| Formula | Space group | System | Theory | Remark | Result |
|---|---|---|---|---|---|
| Al4NiRh2 | R-3m | neutral Ni interstitial (Ni_i), 28-site supercell | hybrid DFT (HSE06) | - | average DOS within approximately ±0.4 eV of the Fermi level 0.240 states/eV per atom |
| BaSrZn2 | R3m | neutral Ba vacancy, 28-atom cell | hybrid DFT (HSE06) | - | average DOS within approximately ±0.4 eV of the Fermi level 0.772 states/eV per atom |
| Ga2MgCa5 | Fmmm | - | DFT-LDA | - | average DOS within approximately ±0.4 eV of the Fermi level 0.938 states/eV per atom |
| WNb3C4 | Fmm2 | - | HSE12 | - | average DOS within approximately ±0.4 eV of the Fermi level 0.373 states/eV per atom |
| InZn3Ca4 | I4/mmm | neutral Ca on the In site (CaIn), 32-site supercell | DFT-LDA | - | average DOS within approximately ±0.4 eV of the Fermi level 0.688 states/eV per atom |
| Pt5YAs | P4/mmm | neutral Pt on the As site (PtAs), 28-site supercell | SCAN+rVV10 | - | average DOS within approximately ±0.4 eV of the Fermi level 0.399 states/eV per atom |
| NbTi4ZrN6 | P3m1 | neutral Zr on the Nb site (ZrNb), 48-site supercell | r2SCAN+D3(BJ) | doubtful: the cells may differ in a second way, such as a distortion that only some of them made, so their differences needn't come from the stated change | average DOS within approximately ±0.4 eV of the Fermi level 0.383 states/eV per atom |
| RbCoCl3 | P63/mmc | Cu substituting for Co, 1 in 6 | DFT (PBEsol) | - | average DOS within approximately ±0.4 eV of the Fermi level 0.647 states/eV per atom; DOS spin polarization near E_F -72.68 %; net magnetic moment of the simulation cell (spin only) 16 μB; maximum spin magnetic moment on a single atom 2.499 μB |
| Nb4AlC2P | P-6m2 | Ge substituting for Al, 1 in 4 | DFT-LDA | - | average DOS within approximately ±0.4 eV of the Fermi level 0.395 states/eV per atom |
| Ti2W10AlCu3 | Fmm2 | - | BEEF-vdW | - | average DOS within approximately ±0.4 eV of the Fermi level 0.972 states/eV per atom |
| Al9PtMoW | P312 | neutral Al monovacancy (VAl) (site 2 of 4), 36-site supercell | DFT (PBEsol) | - | average DOS within approximately ±0.4 eV of the Fermi level 0.469 states/eV per atom |
| TaW7 | P-4m2 | neutral W vacancy (site 3 of 3), 32-atom cell | hybrid DFT (HSE06) | - | average DOS within approximately ±0.4 eV of the Fermi level 0.454 states/eV per atom |
| CuY3Mg3Si2 | P-62m | La at the Y position (LaY), 1 out of 9 | DFT (PBEsol) | - | average DOS within approximately ±0.4 eV of the Fermi level 0.397 states/eV per atom |
| Ti4GeN2 | Cmcm | Pb at the Ti position (PbTi) (14-fold site), 1 out of 24 | BEEF-vdW | - | average DOS within approximately ±0.4 eV of the Fermi level 0.537 states/eV per atom |
| NiCoSrP2 | I-4m2 | neutral Ni on the Co site (NiCo), 25-site supercell | hybrid DFT (HSE06) | - | average DOS within approximately ±0.4 eV of the Fermi level 0.347 states/eV per atom; DOS spin polarization near E_F 17.39 %; net magnetic moment of the simulation cell (spin only) 7.74 μB; maximum spin magnetic moment on a single atom 1.569 μB |
| BiSr5As2 | Fmmm | Sb at the As position (SbAs), 1 out of 8 | hybrid DFT (HSE06) | - | average DOS within approximately ±0.4 eV of the Fermi level 0.272 states/eV per atom |
| UNi2Al3 | Cmmm | neutral Al vacancy (site 2 of 2), 36-atom cell | BEEF-vdW | - | average DOS within approximately ±0.4 eV of the Fermi level 1.015 states/eV per atom; net magnetic moment of the simulation cell (spin only) 0.000 μB; maximum spin magnetic moment on a single atom 2.024 μB |
| AlNiTa4 | P4/mcc | Sn at the Al position (SnAl), 1 out of 4 | hybrid DFT (HSE06) | - | average DOS within approximately ±0.4 eV of the Fermi level 0.466 states/eV per atom |
| CoRuLaB2 | I-4m2 | neutral La interstitial (La_i), 25-site supercell | AM05 | - | average DOS within approximately ±0.4 eV of the Fermi level 0.470 states/eV per atom |
| Pt3Mn | P6_3/mmc | Cr at the Mn position (CrMn), 25% Cr-doped | hybrid DFT (HSE06) | - | average DOS within approximately ±0.4 eV of the Fermi level 0.547 states/eV per atom; DOS spin polarization near E_F 9.94 %; net magnetic moment of the simulation cell (spin only) 21.4 μB; maximum spin magnetic moment on a single atom 4.375 μB |
| AlAu3Pd4 | I4/mmm | neutral Al on the Au site (AlAu) (next to 4 Al and 8 Pd), 32-site supercell | DFT (r2SCAN) | - | average DOS within approximately ±0.4 eV of the Fermi level 0.271 states/eV per atom |
| TiAg2 | P4/nmm | - | DFT (PBEsol) | - | average DOS within approximately ±0.4 eV of the Fermi level 0.520 states/eV per atom |
| Ni6MoHf | P-6m2 | Co at the Ni position (CoNi) (site 1 of 2), 1 out of 18 | vdW-DF-cx | - | average DOS within approximately ±0.4 eV of the Fermi level 0.748 states/eV per atom |
| Ga2In2N3As | R3m | neutral N monovacancy (VN) (next to 1 Ga), 32-site supercell | DFT-LDA | - | average DOS within approximately ±0.4 eV of the Fermi level 0.131 states/eV per atom |